DFT results

crystal  symmetry  functional  result  measured
B3 aluminium antimonide  -  DFT-PBEsol  lattice constant a 6.155 Å; density 4.236 g/cm³; mean distance to the nearest neighbour 2.665 Å; shortest distance from Al to its first shell of neighbours 2.665 Å; longest distance from Al to its first shell of neighbours 2.665 Å  a = 6.136 Å (sphalerite, 298 K), density 4.26 g/cm³ (cubic, 298 K)
zirconium (Zr)  Fm-3m  EAM (force field)  shear modulus (Hill average) 27.69 GPa; Young's modulus (Hill average) 75.39 GPa; elastic constant C11 107.7 GPa; elastic constant C12 81.94 GPa; elastic constant C44 45.98 GPa; Poisson's ratio (Hill average) 0.361  Zr (P63/mmc): Young's modulus 94.5 GPa, Poisson's ratio 0.34 (298 K); Zr (hcp, P63/mmc): shear modulus 34.5 GPa